Within optB88-vdW, Al3Ti6CN2 (space group C2/m, No. 12) is found to have an electronic density of states near the Fermi level (within about 0.4 eV) of 0.493 states/eV per atom.
Within optB88-vdW, molybdenum triboride (space group R-3m, No. 166) is found to have an electronic density of states near the Fermi level (within about 0.2 eV) of 0.120 states/eV per atom.
Within DD-r2SCANH, barium aluminum tantalate (space group Fm-3m, No. 225) is found to have a calculated direct band gap of 6.098 eV.
Within DFT (PBEsol), InAgPtPd (space group I4/mmm, No. 139) is found to have a formation energy from the elements of -0.30 eV per atom.
W3Ti (space group Immm, No. 71) was studied in RPA@r2SCAN, where its formation energy from the elements equals -0.02 eV per atom.
Ru3Ta (space group P63/mmc, No. 194) was studied in r2SCAN+SOC, where its electronic density of states near the Fermi level (within about 0.2 eV) equals 1.155 states/eV per atom.
Within DFT (PBEsol), AlPd2Zr (space group Immm, No. 71) is found to have an electronic density of states near the Fermi level (within about 0.4 eV) of 0.582 states/eV per atom and a highest phonon frequency at q = 0 for the cell used in the calculation of 281.6 1/cm.
NiMg (space group P4/mmm, No. 123) was studied in SOGGA11, where its lowest optical phonon frequency at Γ (imaginary shown as negative) equals 247.6 1/cm.
Within hybrid DFT (HSE06), AuMgSr2 (space group R3m, No. 160) is found to have a lowest optical phonon frequency at Γ (imaginary shown as negative) of 61.46 1/cm.
PbMoO2 (space group C2/m, No. 12) was studied in r2SCAN+rVV10, where its formation energy from the elements equals -1.36 eV per atom.
Within DFT (PBEsol), GaInSb2O8 (space group P-1, No. 2) is found to have a lowest optical phonon frequency at Γ (imaginary shown as negative) of 98.69 1/cm.
Within r2SCAN+D3(BJ)-ATM, beta-indium monoselenide (uniaxially strained by +2% along [1-100], zero transverse strain) is found to have an elastic strain energy of 2.511 meV per atom and a uniaxial stress (tension positive) of 1.333 GPa.
Within DFT (PBEsol), potassium lanthanum sulfide (space group R-3m, No. 166) (uniaxial strain ε = -3% along [1-100]) is found to have a lowest optical phonon frequency at Γ (imaginary shown as negative) of 94.43 1/cm, a one-third of the trace of the high-frequency dielectric tensor of 4.897 and a mean long-wavelength refractive index of 2.213.
Ga3InBP5 (space group R3m, No. 160) was studied in MACE-MPA-0 (machine-learned potential), where its B0 equals 76 GPa.
Within PET-OMat-S (machine-learned potential), YbK2Cl4 (space group I4/mmm, No. 139) is found to have a mean atomic volume of 31.5 Å3/atom.
Within BEEF-vdW, Sr2PtAl (space group R3m) (+2% uniaxial strain along [11-20]) is found to have a mean atomic volume of 34.6 Å3/atom.